Simulation summary

BaAu2SnSe2S2 (C2)
functional: r2SCAN meta-GGA
average electron effective mass: 0.40 mₑ

V3B4 (Immm), (010)-oriented surface, 6.0 Å film
functional: DFT-LDA
remark: doubtful: it includes the strain energy of another functional's geometry
surface energy σ: 4.7 J/m2

BaNiGa2 (R-3m), (10-10) surface, 6.0 Å film
functional: HSE06 hybrid DFT
calculated electronic band gap: 0.0 eV

WGa4 (Im-3m), neutral tungsten antisite on the gallium site (W_Ga), 25-atom cell, W-rich
functional: HSE06 hybrid DFT
remark: doubtful: it includes the strain energy of another functional's geometry
energy of formation: 4.3 eV

Pu3Ga (Pm-3m), (111) surface, 7.7 Å film
functional: DFT-LDA
remark: not the ground state
surface energy σ: 1.4 J/m2

chromium antimony trisulfide (Pnma), (001)-oriented surface, 6.3 Å film
functional: DFT (PBEsol)
net spin moment: 0.6 μB/atom

YPd2Al (P6_3/mmc), nickel substitutional on aluminum (Ni_Al), 1 in 8
functional: r2SCAN+rVV10
remark: doubtful
substitution energy E_sub: 1.6 eV

Mg2CdZnO4 (I-42m), (100)-oriented surface, 9.4 Å film
functional: HSE06 hybrid DFT
EA: 6.0 eV